{"formula": "reaction Al(C2H5)2* + ScI3* → Al(C2H5)2I* + ScI2* on the Al/Sc-terminated Al3Sc(111) surface", "xc": "rev-vdW-DF2", "remark": "this method missed its lab check; a lower path, on which other bonds change too, may exist", "activation barrier from the separately adsorbed reactants [eV]": 1.21}
{"formula": "Y substituting for Hf at a (011)-oriented head-to-tail 90° domain wall in ferroelectric orthorhombic HfO2 (Pca21)", "case": "twin variants related by abc → acb, charge state -1, defect coordinates (0, 0, 0) referred to the paraelectric parent cell, one defect in 74 Å² of wall, wall moves by O displacements within the original cation tetrahedra", "xc": "r²SCAN on r²SCAN+rVV10 geometries", "remark": "not checked against measurements; the periodic cell distorts the wall's potential step; uncorrected for its images' field, which can attract the wall", "barrier for the wall to step through the defect (easier direction) [eV]": 0.018, "barrier for the wall to step through the defect (harder direction) [eV]": 0.190, "highest overall climb for the wall to pass the defect (easier direction) [eV]": 0.230, "highest overall climb for the wall to pass the defect (harder direction) [eV]": 0.259}
{"formula": "transition state for the gas-phase silylation reaction MoCl5 + SiH2Cl2 → Mo(SiHCl2)Cl4 + HCl", "case": "doublet-state reaction", "xc": "ωB97X-V", "H-Cl distance (forming bond) [Å]": 1.58, "H-Cl Mayer bond order (forming bond)": 0.38}
{"formula": "wurtzite AlN", "sg": "P63mc", "case": "As on N's site, charge +1, spin 1/2, about C3v symmetry, nucleus: N with 4 Al at 1.88 to 1.91 Å, 3.19 Å from the atom with the most spin, mean of 3 alike", "xc": "HSE06", "principal ¹⁴N hyperfine value (smallest in size) [MHz]": 2.64, "principal ¹⁴N hyperfine value (middle in size) [MHz]": 2.69, "principal ¹⁴N hyperfine value (largest in size) [MHz]": 9.54, "core-polarization part of the isotropic ¹⁴N hyperfine coupling [MHz]": -2.18}
{"formula": "transition state of the gas-phase reaction MoOCl4 + B(OH)(OSiH3)2 → MoO(OB(OSiH3)2)Cl3 + HCl", "case": "singlet path; second reactant: a molecular model of boron's hydroxyl; surface modeled: silica", "xc": "ωB97X-D3(BJ)", "Mo-Cl distance (breaking bond) [Å]": 2.80, "Mo-Cl Mayer bond order (breaking bond)": 0.48, "H-O distance (breaking bond) [Å]": 1.25, "H-O Mayer bond order (breaking bond)": 0.33, "Mo-O distance (forming bond) [Å]": 2.04, "Mo-O Mayer bond order (forming bond)": 0.55}
{"formula": "4H-SiC", "sg": "P6_3mc", "case": "carbon-site chlorine, 4H polytype, charge -1, on the C site with 4 Si at 1.88 to 1.90 Å, atom: C with 4 Si at 1.86 to 1.89 Å, 5.4 Å from the defect", "xc": "r²SCAN ΔSCF", "remark": "such values missed their lab check", "core-level C 1s binding-energy shift (relative to the same site in the perfect crystal) [eV]": -0.48, "core-level C 1s binding-energy shift (relative to the mean over C's sites in the perfect crystal) [eV]": -0.50, "initial-state part of the C 1s shift (relative to the same site in the perfect crystal) [eV]": -0.42, "final-state (screening) part of the C 1s shift (relative to the same site in the perfect crystal) [eV]": -0.06}
{"formula": "clean (100) surface of TiN", "case": "O atom (in C5H9O2; bonded to C, and to Ti of the surface; one of 2 alike) of reacted tBuCOOH (split into C5H9O2 (on Ti) and H (on Ti)), at a coverage of 0.86/nm²", "xc": "r²SCAN on r²SCAN+rVV10 geometries", "remark": "other products may be lower", "Bader charge of O (ground state) [e]": -1.25, "Bader charge of O (with the core hole, counting its charge) [e]": -0.76, "adsorbate's gain of Bader electrons with the core hole (which overstates the charge transfer)": 0.53}
{"formula": "ZnInGaO4", "sg": "R3m", "case": "Fe on In's site, ordered model, neutral, 5 unpaired electrons, 1e20 defects/cm³, 300 K, relaxation-time approximation", "xc": "HSE06 (partly with r²SCAN force constants) + T-matrix and Boltzmann transport", "remark": "the same calculation in r2SCAN missed its lab check; leaves out scattering by the defect's spin or reorientation; the real, disordered material conducts heat much less well", "phonon frequency (below which 50% of the heat is carried) [THz]": 1.8, "phonon mean free path (below which 50% of the heat is carried) [nm]": 180}
{"formula": "interstitial H near the interface of Si3N4 on the polar faces of GaN", "case": "in a-Si3N4, 2.5 Å from the Si3N4/GaN(000-1) interface (N face, interface 2), bound to 1 N for q = +1 and 1 Si for q = -1", "xc": "TASK", "remark": "one site in one model; the H stays a proton, with its electrons on the stack's own atoms; its depth differs with its charge; the same calculation in HSE06 missed its lab check", "effective correlation energy U (charge 0) [eV]": -1.86}
{"formula": "Si(100)-(2×1):H with H–Si–Si–H dimers", "case": "adsorbed product of the step Si-H* + BCl3 → Si-BCl2* + HCl, at a coverage of 0.85/nm²", "xc": "r²SCAN on r²SCAN+rVV10 geometries", "remark": "the product may have lower forms", "shift of the vacuum level by the adsorbate (relative to the adsorbate-free surface) [eV]": 0.13}
{"formula": "Al(Me-amd)Cl adsorbed on Al/Ir-terminated IrAl(110)", "case": "Me-amd: N,N'-dimethylacetamidinate", "xc": "rev-vdW-DF2", "remark": "this method missed its lab check", "formation energy (against Al(s), CH4(g), NH3(g), HCl(g) and H2(g)) [eV]": -0.06}
{"formula": "AlF3 (bulk)", "sg": "R-3c", "case": "etch reaction AlF3(s) + TMEDA(g) → AlF3(TMEDA)(g) (TMEDA = tetramethylethylenediamine)", "xc": "ωB97M-V//r²SCAN+rVV10", "remark": "only r2SCAN+rVV10 has a lab check's verdict", "overall reaction energy per atom removed [eV]": 1.01}